DFT results

With r2SCAN+rVV10, we obtain for a (100) superlattice of rutile TiO2 and ZrO2 (1 and 1 cation planes in turn, stress-free, space group Cmc21) (remark: not checked against measurements) an average Zr bond length of 2.088 Å, a length of the shortest bond to any zirconium atom of 2.073 Å, a Zr effective coordination number of 6, a greatest distance of any Zr atom from its ideal site of 0.06 Å, an average Ti bond length of 1.922 Å and a length of the shortest bond to any titanium atom of 1.808 Å. Calculations on an In atom (bonded to 6 O; 3.97 Å from the defect) at an O vacancy (charge 0; the missing O was bonded to 1 In, 1 Ga and 1 Zn; nearest metals Zn at 1.5 Å, Ga at 1.7 Å, In at 2.1 Å, Ga at 2.9 Å and Zn at 3.5 Å) in In-Ga-Zn oxide (amorphous, 2:1:1 metal atomic ratio) with LAK on r2SCAN geometries (remark: such values missed their lab check, which had only other elements; a learned potential made the glass) yield a QCC C_Q for In-115 of 208 MHz. With RPBE + Boltzmann transport with electron-phonon scattering, we obtain for ZrCu₂Cd (space group Fm3̄m) (remark: the same calculation in r2SCAN missed its lab check on Hall coefficients for a constant mean free path) a 295 K ordinary Hall coeff. (low field, − for electrons, + for holes) of 1.93 ×10⁻¹⁰ m³/C and a Hall mobility limited by electron-phonon scattering at T = 295 K of 11 cm²/(V s). Calculations on the gas-phase ion-pair formation e⁻ + IrOI → IrI⁺ + O⁻ + e⁻ with B2GP-PLYP-D3(BJ)//ωB97X-D3(BJ) (remark: not checked against measurements; a ground state's spin is unsure) yield a thermochemical threshold Eth(0 K) of 12.21 eV. Calculations on a free-standing (101) film of 6 cation layers cut from polar orthorhombic (Pca21) HfO2 (polar axis c, with 1 × (F⁻ added on the positive face and O replaced by F on the negative face) per 36 Å² cell) with HSE06 on r2SCAN+rVV10 geometries (remark: not checked against measurements) yield a surface energy per unit area (mean of both faces, relative to the crystal and free HF and H2O at 0 K) of 0.99 J m⁻², an energy measured from bulk monoclinic (P21/c) and reservoirs of free HF and H₂O at 0 K of 447.9 meV per cation, a bulk energy of the parent phase with respect to monoclinic P21/c bulk of 72.4 meV per cation, a ΔE per added surface charge pair vs. the bare slab (HF consumed, H₂O released, ΔE < 0 is favorable) of -4.243 eV, a vacuum level (VL) offset of the +P face with respect to the −P face of -0.38 eV and a shift in bulk-based ionization potential from the bare-slab value (averaged over both surfaces) of 0.84 eV. With r2SCAN, we obtain for Cr_Ga at the Ga core of the 90° Shockley partial dislocation in gallium(III) arsenide (space group F4̄3m) (Burgers vector 1/6⟨112⟩, line along ⟨110⟩, glide plane (111), core structure: glide set, with the double-period reconstruction, one defect per 16.0 Å of line) (remark: not checked against measurements) a (+1/0) transition level above the bulk valence band maximum for the defect in bulk material of 0.17 eV and a (0/-1) transition level above the bulk valence band maximum for the defect in bulk material of 0.65 eV. Calculations on a gallium dangling bond back-bonded to three nitrogen atoms near the interface of HfO₂ with the (0001) surface of GaN (0.7 Å into the GaN from interface 1, the Ga face, (0001), of GaN against HfO2, total charge 0, reaction: Ga• + H2 → Ga-H + H) with LC-ωPBE (remark: one path at one site in one model; the released atom ends up bonded, not free; a doubtful saddle; no saddle lies above both ends; not checked against measurements) yield an Ea,fwd of 0.73 eV. Calculations on the (101̄5) twin interface in WC-type TaN with LAK + Landauer transport (remark: the same calculation in r2SCAN missed its lab check on pure metals' clean boundaries; sensitive to the cell, as the crystal has few channels) yield a resistance–area product (RA) of 108 fΩ m², a mean electron reflectance of 66.7 % and a ballistic Landauer conductance per unit area of 0.006193 ×10¹⁵ S/m². Calculations on bis(ethylcyclopentadienyl)ruthenium adsorbed on a full inhibitor layer of chlorotrimethylsilane (bound by SiMe3Cl → SiC3H9* + Cl*; 2.2 per nm²) on bare TiN(100) (1.78 nm² cell) with r2SCAN+rVV10 yield a minimum interatomic distance between H of the adsorbed molecule and Cl of the inhibitor layer of 2.75 Å, a Δz of the precursor's Ru from the undisturbed layer's top heavy atom, positive above it of 2.4 Å and a net molecular charge in the adsorbed state (Bader partitioning) of 0.02 e. Calculations on HfO₂:Ca (Pca2₁, 3.12% cation-site substitution, 1.56% of O sites vacant for charge balance) ((001) film, -1% biaxial strain, one Hf₃₁CaO₆₃ SQS) with r2SCAN+rVV10 yield an average Bader charge of Ca of 1.57 e, an average Bader charge of Hf of 2.72 e and an average Bader charge of O of -1.37 e. With LAK on r2SCAN geometries, we obtain for a Ga atom (bonded to 4 O at 1.82 to 1.89 Å) in a-In-Ga-O (cation ratio In:Ga = 3:1) (quenched structure 2, no defects) (remark: such values missed their lab check; a learned potential made the glass) a C_Q(⁷¹Ga) of 15.3 MHz. With r2SCAN, we obtain for vacant O site in amorphous Ga–Zn oxide (Ga:Zn = 1:5) (simulation cell of 150 atoms, sample ID 6) (remark: a learned potential made the glass; not checked against measurements; the RPA puts such levels lower in energy; corrected for the glass's own relaxation) an EC − ε(+2/0) with each charge state at its lowest-energy site of -0.26 eV. Calculations on dissociation of adsorbed cyclo[CH₂CH₂CH₂CH₂CH₂CH₂CH₂CH] into cyclo[CH₂CH₂CH₂CH₂CH₂CH₂CHCH]* and H* on Ru(0001) with RPBE//rev-vdW-DF2 (remark: the top lies below the separated reactants or products) yield a forward barrier Ea,fwd, referenced to the adsorbed reactant of -0.13 eV. Calculations on the third transition state in the aqueous cleavage of the Hf-O bond of Hf(OH)3-OTi(OH)3 (a cluster model of doped or mixed HfO2) by HCl (3 further explicit waters, etchant at 1 mol/L, its parts already together, a path on which the metal first binds the new group; at this point: Hf-O breaks) with B3LYP-D4/C-PCM yield a Hf–O_LG distance (LG: leaving group) of 3.224 Å and an unsigned wavenumber of the imaginary mode of 98 cm^-1. With HSE06, we obtain for interstitial Si in beta-Si3N4 (space group P63/m) (net spin 0 μB at charge -2 and 1 μB at charge -3) a ΔQ (-2/-3) of 5.74 amu^½ Å and a maximum atomic displacement between charge states -2 and -3 of 0.53 Å. Calculations on the gas-phase dissociative electron attachment e⁻ + WO2H2 → W(O)H2⁻ + O with r2SCAN-D4//ωB97X-D3(BJ) (remark: not checked against measurements; a ground state's spin is unsure) yield a thermochemical threshold Eth(0 K) of 6.42 eV. Calculations on a Sr atom occupying a La lattice site (Sr_{La}) in hexagonal lanthana with HSE06 (remark: not checked against measurements) yield a highest stable charge q of 1 e and a minimum stable charge q_min of -1 e. Calculations on an O atom (bonded to 4 In; 2.82 Å from the defect) at interstitial H (charge -1; as a hydroxyl; nearest metals Zn at 2.5 Å, Zn at 2.6 Å, In at 2.6 Å, In at 2.6 Å and In at 2.8 Å) in a-In-Zn-O (cation ratio In:Zn = 2:1) with r2SCAN (remark: such values missed their lab check; a learned potential made the glass; it may ionize in a larger cell; metals trap two of the electrons, and in HSE06 such forms are almost never as stable as charge +1; includes a lasting rearrangement of the glass) yield a nuclear quadrupole coupling constant C_Q of ¹⁷O of 1.82 MHz and an EFG asymmetry parameter η of 0.82. With BEEF-vdW on rev-vdW-DF2 geometries, we obtain for an ordered monolayer of the alkyne C6H10 (R-C≡CH → RCC* + ½ H2, R = butyl) on bare W(110) (3.54 molecules per nm², 1 per cell) (remark: this kind of calculation missed its lab check; such changes were mostly too negative) a work-function modification Δϕ due to the coating of -1.01 eV. Calculations on a Σ = 21 (541) symmetrical tilt boundary about [1̄11] in f.c.c. aluminum with r2SCAN (remark: not checked against measurements; the work of separation may be too high) yield a work of separation per unit area of 1.65 J m⁻². With transition-state theory with Eckart tunneling on ωB97M-V//ωB97X-D3(BJ), we obtain for the gas-phase formation of SiHCl₂CH₂CH₃ and Al(C₂H₅)₂Cl from SiHCl₃ and Al(C₂H₅)₃ via ligand exchange (remark: not checked against measurements) a log10 of the reaction efficiency k/k_coll at 100 °C in the high-pressure limit of -14.4, a log10 of the reaction efficiency k/k_coll at 200 °C in the high-pressure limit of -12.8, a log10 of the reaction efficiency k/k_coll at 300 °C in the high-pressure limit of -11.7 and a log10 of the reaction efficiency k/k_coll at 400 °C in the high-pressure limit of -10.9. With rev-vdW-DF2, we obtain for the band of the antisymmetric Ge-H stretch of GeH3 bonded to Si (2 modes per cell) at the reacting site after the step GeH4(g) → GeH3* + H* (at an adatom and the nearest rest atom (bare Si and bare Si)) on clean Si(111)-2×2 with adatoms (1.5 nm² supercell) (remark: the product may have lower forms) an ω_harm (intensity-weighted mean) of 2063 cm^-1. Calculations on the reaction OH* → H* + O* on Al-terminated RuAl(100) precovered with 20.5 O per nm² (1.07 nm² surface supercell) with harmonic transition-state theory on RPBE//rev-vdW-DF2 (remark: the surface itself rearranges; an adsorbed state may be short-lived; the layer has a lower arrangement that the search missed; the barrier may be too high, as the path starts above the reactants' lowest state; the saddle has no imaginary mode on a rigid slab; may include a further rebuilding of the surface) yield a log10 of the reverse rate constant in s⁻¹ at 300 °C, per site at unit coverages of -5.6. Calculations on silicon dioxide (space group P3₁21) (α-quartz phase, sheared on the (0001) plane in the [1̄21̄0] direction, remaining stresses relaxed to zero) with PBEsol (remark: the indices depend on the axes' setting, which may be turned 180° about c from the usual one) yield a true shear stress τ at γ = 1.4% of 0.62 GPa, a true shear stress τ at γ = 3.5% of 1.54 GPa, a true shear stress τ at γ = 7% of 3.00 GPa and a true shear stress τ at γ = 10.5% of 4.64 GPa.